Calculated properties

1. pair of neutral Ge and Pd atoms in vacuum, lowest electronic state found, spin-unrestricted: scalar-relativistic r2SCAN ⟨S²⟩ value at R = 1.3 Å 2.01, ⟨S²⟩ value at R = 1.4 Å 0.00, ⟨S²⟩ value at R = 1.5 Å 0.00, ⟨S²⟩ value at R = 1.6 Å 0.00, ⟨S²⟩ value at R = 1.8 Å 0.00, ⟨S²⟩ value at R = 2 Å 0.00
2. an isolated pair of neutral C and Kr atoms, lowest electronic state found, spin-unrestricted: scalar-relativistic r2SCAN ⟨S²⟩ value at R = 0.4 Å 6.00, ⟨S²⟩ value at R = 0.45 Å 2.00, ⟨S²⟩ value at R = 0.5 Å 2.00, ⟨S²⟩ value at R = 0.6 Å 2.01, ⟨S²⟩ value at R = 0.7 Å 2.01, ⟨S²⟩ value at R = 0.8 Å 2.01
3. pair of neutral Zn and Sb atoms in vacuum, lowest electronic state found, spin-unrestricted: scalar-relativistic r2SCAN ⟨S²⟩ value at R = 1.3 Å 0.76, ⟨S²⟩ value at R = 1.4 Å 0.76, ⟨S²⟩ value at R = 1.5 Å 0.76, ⟨S²⟩ value at R = 1.6 Å 0.76, ⟨S²⟩ value at R = 1.8 Å 0.76, ⟨S²⟩ value at R = 2 Å 0.76
4. pair of neutral Li and Co atoms in vacuum, lowest electronic state found, spin-unrestricted: scalar-relativistic r2SCAN ⟨S²⟩ value at R = 0.07 Å 0.00, ⟨S²⟩ value at R = 0.1 Å 0.00, ⟨S²⟩ value at R = 0.125 Å 0.00, ⟨S²⟩ value at R = 0.15 Å 0.00, ⟨S²⟩ value at R = 0.2 Å 0.00, ⟨S²⟩ value at R = 0.25 Å 0.00
5. pair of neutral Si and P atoms in vacuum, lowest electronic state found, spin-unrestricted: scalar-relativistic r2SCAN ⟨S²⟩ value at R = 0.125 Å 0.75, ⟨S²⟩ value at R = 0.15 Å 0.75, ⟨S²⟩ value at R = 0.2 Å 0.75, ⟨S²⟩ value at R = 0.25 Å 0.75, ⟨S²⟩ value at R = 0.3 Å 1.36, ⟨S²⟩ value at R = 0.35 Å 3.76
6. pair of neutral Se and W atoms in vacuum, lowest electronic state found, spin-unrestricted: scalar-relativistic r2SCAN ⟨S²⟩ value at R = 0.8 Å 0.00, ⟨S²⟩ value at R = 0.9 Å 0.00, ⟨S²⟩ value at R = 1 Å 0.00, ⟨S²⟩ value at R = 1.1 Å 0.00, ⟨S²⟩ value at R = 1.2 Å 2.01, ⟨S²⟩ value at R = 1.3 Å 1.01
7. pair of neutral Ne and Kr atoms in vacuum, lowest electronic state found, spin-unrestricted: scalar-relativistic r2SCAN ⟨S²⟩ value at R = 0.15 Å 2.00, ⟨S²⟩ value at R = 0.2 Å 2.00, ⟨S²⟩ value at R = 0.25 Å 2.00, ⟨S²⟩ value at R = 0.3 Å 2.00, ⟨S²⟩ value at R = 0.35 Å 0.00, ⟨S²⟩ value at R = 0.4 Å 0.00
8. an isolated pair of neutral Si and Xe atoms, lowest electronic state found, spin-unrestricted: scalar-relativistic r2SCAN ⟨S²⟩ value at R = 1.2 Å 2.02, ⟨S²⟩ value at R = 1.3 Å 2.02, ⟨S²⟩ value at R = 1.4 Å 2.02, ⟨S²⟩ value at R = 1.5 Å 2.02, ⟨S²⟩ value at R = 1.6 Å 2.02, ⟨S²⟩ value at R = 1.8 Å 2.02
9. pair of neutral As and Cd atoms in vacuum, lowest electronic state found, spin-unrestricted: scalar-relativistic r2SCAN ⟨S²⟩ value at R = 2.2 Å 0.76, ⟨S²⟩ value at R = 2.4 Å 3.76, ⟨S²⟩ value at R = 2.6 Å 3.77
10. pair of neutral C and Sr atoms in vacuum, lowest electronic state found, spin-unrestricted: scalar-relativistic r2SCAN ⟨S²⟩ value at R = 0.9 Å 0.00, ⟨S²⟩ value at R = 1 Å 0.00, ⟨S²⟩ value at R = 1.1 Å 0.00, ⟨S²⟩ value at R = 1.2 Å 0.00, ⟨S²⟩ value at R = 1.3 Å 0.00, ⟨S²⟩ value at R = 1.4 Å 0.00
11. pair of neutral Mg and Hf atoms in vacuum, lowest electronic state found, spin-unrestricted: scalar-relativistic r2SCAN ⟨S²⟩ value at R = 1.2 Å 6.17, ⟨S²⟩ value at R = 1.3 Å 6.21, ⟨S²⟩ value at R = 1.4 Å 6.02, ⟨S²⟩ value at R = 1.5 Å 0.00, ⟨S²⟩ value at R = 1.6 Å 0.00, ⟨S²⟩ value at R = 1.8 Å 6.02
12. pair of neutral Au and Bi atoms in vacuum, lowest electronic state found, spin-unrestricted: scalar-relativistic r2SCAN ⟨S²⟩ value at R = 1.6 Å 2.01, ⟨S²⟩ value at R = 1.8 Å 2.01, ⟨S²⟩ value at R = 2 Å 2.01, ⟨S²⟩ value at R = 2.2 Å 2.01, ⟨S²⟩ value at R = 2.4 Å 2.01